Within HSE06 hybrid DFT, a vacant O site near the interface of orthorhombic-phase Hf0.5Zr0.5O2(100) on amorphous SiO2 (d = 5.7 Å from interface 2 into the orthorhombic Hf0.5Zr0.5O2 layer, nearest neighbours 2 Hf, 1 Zr) (remark: one site in one model; this method missed its lab check) is found to have a Fermi-contact term A_iso for Hf-177, atom of highest spin density, q = +1 of 155.5 MHz.
an O vacancy near the interface of HfO2/SiO2 on Si(001) (3.5 Å deep in amorphous HfO2 from its first interface with SiO2, interface 2, site bonded to 3 Hf) was studied in HSE06 hybrid DFT (remark: one site in one model; this method missed its lab check), where its Fermi-contact term A_iso for Hf-177, atom of highest spin density, q = +1 equals 126.3 MHz.
Within HSE06 hybrid DFT, an O vacancy near the interface of amorphous HfO2 on amorphous Al2O3 (5.2 Å into the amorphous HfO2 from interface 2, at a site bonded to 4 Hf) (remark: one site in one model; this method missed its lab check) is found to have a Fermi-contact term A_iso for Hf-177, atom of highest spin density, q = +1 of 132.1 MHz.
Within HSE06 hybrid DFT, an O vacancy near the interface of Hf0.5Zr0.5O2/SiO2 on Si(001) (3.7 Å into the amorphous Hf0.5Zr0.5O2 from interface 3, the second interface of SiO2 with Hf0.5Zr0.5O2, at a site bonded to 2 Hf + 1 Zr) (remark: one site in one model; this method missed its lab check) is found to have a Fermi-contact term A_iso for Hf-177, atom of highest spin density, q = +1 of 414.2 MHz.